Computed values

| crystal | case | method | remark | result |
|---|---|---|---|---|
| MgZnO<sub>2</sub> (space group 26, Pmc2₁) with an Cl concentration of 6.6×10²⁰ cm⁻³ on O sites (1.56% of them) | ordered alloy, periodic array of neutral dopants, site beside 2 Mg and 2 Zn, at the undoped r2SCAN lattice, site symmetry m, no spin-orbit coupling | DFT-r2SCAN | the same calculation in HSE06 missed its lab check; another form is close in energy, and other methods may prefer it | Burstein–Moss shift ΔE<sub>BM</sub> (undoped host, rigid bands, same electron concentration) 0.760 eV; Drude effective mass of the dopant-free host with as many conduction electrons, modelled with rigid bands 0.439 m₀; unscreened ħω_p (undoped host, rigid bands, same electron concentration) 1.44 eV |
| interstitial H near the interface of SiO2 on Si(001) | 0.5 Å into the Si from interface 1, bonded to 1 O at charge +1, bonded to 1 Si at charge -1, Fermi level at the VBM of Si, against H2 molecules | DFT-HSE06 | one site in one model; not checked against measurements | formation energy (q = 0) 1.37 eV |